According to transition-state theory on rev-vdW-DF2//r2SCAN+rVV10 (no better than guessing on published processes), the initial uptake of bis(cyclopentadienyl)dihydridomolybdenum after the inhibitor (dimethylamino)trimethylsilane (100 Pa; a layer with a one-molecule gap in each cell wherever it stays) on clean Mo(110) vs. a-Si3N4, σ(NH2) = 4.3 nm⁻², σ(NH) = 4.3 nm⁻² (under 10 Pa of precursor) (remark: this method missed its lab check on sticking probabilities; first steps on ideal surfaces, not a film's selectivity; one patch of a glass that a learned potential made; the slab has a lower form; this approach missed its lab check on selectivity; uptake on Mo(110) may be too high) has a log10 of the relative uptake rate on Mo(110) versus Si3N4 at 150 °C of 21.3, a log10 of the relative uptake rate on Mo(110) versus Si3N4 at 250 °C of 18.3 and a log10 of the relative uptake rate on Mo(110) versus Si3N4 at 350 °C of 16.2.